Al5 In1 S2 Se4, atomically thin sheet | r2SCAN | mixing energy relative to isostructural In₃Se₂S and Al₃Se₂S sheets 8.644 meV/atom